We ran r²SCAN on a neutral $\mathrm{Va_{H}}$ center in CsF$_{7}$HI in #2 (μ_H at the H-rich limit) and found that its ΔE$_{f}$ is 3.71 eV.
When a neutral C vacancy in HfNb2C2 in Immm (C-rich) is calculated with r²SCAN, the ΔE$_{f}$ is 2.60 eV.
When a neutral $\mathrm{Va_{P}}$ center in P$_{3}$SSc$_{6}$Se$_{2}$ in #12 (2a site (0, 0, 0), P-rich conditions) is calculated with r²SCAN, the ΔE$_{f}$ is 4.01 eV.
When a neutral $\mathrm{Va_{La}}$ center in Ca$_{2}$LaSi$_{4}$Zn$_{4}$ in #71 (μ_La at the La-rich limit) is calculated with r²SCAN, the ΔE$_{f}$ is 3.96 eV.
We ran r2SCAN+U on a neutral Cr vacancy in Cr2F5 in C2/c (site 4c at 0.25 0.25 0, Cr-rich) and found that its ΔE$_{f}$ is 2.95 eV.
We ran r²SCAN on a neutral Ge vacancy in ScGeTaO6 in P42nm (Ge-rich) and found that its ΔE$_{f}$ is 10.40 eV.
We ran r²SCAN on a neutral Ga vacancy in hexagonal YGaO3 in P63cm (Ga-rich) and found that its ΔE$_{f}$ is 8.57 eV.
We ran r²SCAN on a neutral $\mathrm{Va_{P}}$ center in strontium fluorapatite (Sr$_{5}$(PO$_{4}$)$_{3}$F) (μ_P at the P-rich limit) and found that its ΔE$_{f}$ is 13.41 eV.
We ran r²SCAN on a neutral Sr vacancy in Sr5CaO6 in C2/m (site 4g at 0 0.33 0, Sr-rich) and found that its ΔE$_{f}$ is 8.12 eV.
When a neutral $\mathrm{Va_{Bi}}$ center in monoclinic barium bismuth oxide in #12 (2a site (0, 0, 0), Bi-rich conditions) is calculated with r²SCAN, the ΔE$_{f}$ is 3.76 eV.
When a neutral $\mathrm{Va_{Sr}}$ center in monoclinic CaO$_{6}$Sr$_{2}$W (μ_Sr at the Sr-rich limit) is calculated with r²SCAN, the ΔE$_{f}$ is 9.38 eV.
When a neutral $\mathrm{Va_{Co}}$ center in AlCo$_{2}$Zr in #225 (μ_Co at the Co-rich limit) is calculated with r²SCAN, the ΔE$_{f}$ is 0.90 eV.
We ran r²SCAN on a neutral O vacancy in La4O4Se2S in Amm2 (site 4c at 0.24 0 0.09, O-rich) and found that its ΔE$_{f}$ is 6.44 eV.
When a neutral N vacancy in GaAl3N4 in Pm (site 1b at 0.87 0.5 0.83, N-rich) is calculated with r²SCAN, the ΔE$_{f}$ is 5.21 eV.
We ran r2SCAN+U on a neutral $\mathrm{Va_{Co}}$ center in cobaltous carbonate in #167 (μ_Co at the Co-rich limit) and found that its ΔE$_{f}$ is 5.15 eV.
We ran r²SCAN on a neutral Zr vacancy in Zr5Ga3 in P63/mcm (site 4d at 1/3 2/3 0, Zr-rich) and found that its ΔE$_{f}$ is 2.95 eV.
We ran r²SCAN on a neutral $\mathrm{Va_{Rh}}$ center in distrontium rhodate in #142 (μ_Rh at the Rh-rich limit) and found that its ΔE$_{f}$ is 3.67 eV.
We ran r²SCAN on a neutral $\mathrm{Va_{Ni}}$ center in NiP$_{3}$W$_{2}$ in #12 (2a site (0, 0, 0), Ni-rich conditions) (remark: Another defect let the crystal relax to a form that is 9 meV per atom lower, so the crystal may be unstable, though in a metal so small a gain may come from the sampling of k-points) and found that its ΔE$_{f}$ is 0.33 eV.
We ran r2SCAN+U on a neutral La vacancy in LaCrTeO6 in P-31c (La-rich) and found that its ΔE$_{f}$ is 13.25 eV.
We ran r²SCAN on a neutral $\mathrm{Va_{O}}$ center in CuMg$_{3}$O$_{4}$ in #65 (4h position, fractional coordinates 0.27, 0, 0.5, under oxygen-rich conditions) and found that its ΔE$_{f}$ is 4.29 eV.
We ran r²SCAN on a neutral $\mathrm{Va_{O}}$ center in distrontium stannate in #138 (4a site (0.75, 0.25, 0), O-rich conditions) and found that its ΔE$_{f}$ is 4.72 eV.
When a neutral $\mathrm{Va_{O}}$ center in tetragonal perovskite strontium hafnium oxide (4a site (0, 0, 0.25), O-rich conditions) is calculated with r²SCAN, the ΔE$_{f}$ is 7.10 eV.
We ran r2SCAN+rVV10 on a neutral As vacancy in CdAs2 in I4122 (As-rich) and found that its ΔE$_{f}$ is 1.66 eV.
When a neutral $\mathrm{Va_{Te}}$ center in IrSc$_{6}$Te$_{2}$ in #189 (μ_Te at the Te-rich limit) is calculated with r²SCAN, the ΔE$_{f}$ is 4.01 eV.
When a neutral Sb vacancy in Sb2AsS2 in C2/m (site 4i at 0.05 0 0.33, Sb-rich) is calculated with r2SCAN+rVV10 (remark: ends as S on Sb's site beside a vacancy of S), the ΔE$_{f}$ is 1.57 eV.
When a neutral O vacancy in Ti3SnO7 in P21/m (site 2e at 0.34 0.25 0.45, O-rich) is calculated with r²SCAN (remark: Another defect let the crystal relax to a form that is 3 meV per atom lower, so the crystal is unstable at 0 K), the ΔE$_{f}$ is 4.54 eV.
When a neutral $\mathrm{Va_{P}}$ center in Cu$_{3}$GeO$_{10}$P$_{2}$ in #11 (Wyckoff 2e, x = 0.5, y = 0.25, z = 0.13, phosphorus-rich growth conditions) is calculated with r²SCAN, the ΔE$_{f}$ is 11.53 eV.
We ran r²SCAN on a neutral $\mathrm{Va_{W}}$ center in MoW$_{3}$ in #71 (2a site (0, 0, 0), W-rich conditions) and found that its ΔE$_{f}$ is 3.43 eV.
When a neutral $\mathrm{Va_{Ge}}$ center in GeO$_{6}$Te$_{2}$ in #14 (μ_Ge at the Ge-rich limit) is calculated with r²SCAN, the ΔE$_{f}$ is 9.67 eV.
When a neutral $\mathrm{Va_{N}}$ center in N$_{2}$TaTi in #123 (1b position, fractional coordinates (0, 0, 0.5), nitrogen-rich conditions) is calculated with r²SCAN (remark: Another defect let the crystal relax to a form that is 3 meV per atom lower, so the crystal may be unstable, though in a metal so small a gain may come from the sampling of k-points), the ΔE$_{f}$ is 1.41 eV.
When a neutral $\mathrm{Va_{N}}$ center in AlNZr$_{3}$ in #63 (μ_N at the N-rich limit) is calculated with r²SCAN, the ΔE$_{f}$ is 4.86 eV.
When a neutral Sb vacancy in SbAsSe3 in Pnma (Sb-rich) is calculated with r2SCAN+rVV10, the ΔE$_{f}$ is 1.77 eV.